DFT results

Ag1 Pt2 Zn1 [Pmm2, orthorhombic] by PBEsol -> formation energy -0.2 eV/atom
In1 Pd2 Sr1 [P63/mmc, hexagonal], under uniaxial strain of -1% in the [11-20] direction by PET-OMat-S (machine-learned potential) -> lowest optical phonon at the zone centre (negative if imaginary) 37.58 cm⁻¹